InGaZnO4 quenched into the amorphous state at 3 K ps⁻¹, Zn atom (bonded to 5 O; to 4 O without the defect; 3.73 Å from the defect) at interstitial H (charge -1; as a hydroxyl; nearest metals Ga at 2.4 Å, Zn at 2.5 Å, Zn at 2.6 Å, In at 2.7 Å and In at 2.8 Å) | HSE06 on r2SCAN geometries (remark: such values missed their lab check; a learned potential made the glass; metals trap two of the electrons, and in HSE06 such forms are almost never as stable as charge +1; includes a lasting rearrangement of the glass; the sign means little, as η is near 1) | ⁶⁷Zn quadrupolar coupling constant C_Q: -10.3 MHz